First-principles data

When a free-standing (-111) film of 6 cation layers cut from monoclinic (P21/c) HfO2 (bare, doped with 2 N for O and 1 O vacancy per 44 Å² cell, dopants in the outermost cation layer) is calculated with LDA on r2SCAN+rVV10 geometries (remark: the same calculation in r2SCAN+rVV10 missed its lab check), the ΔE_seg referenced to the centre of the slab (negative favours segregation) is -0.540 eV per N.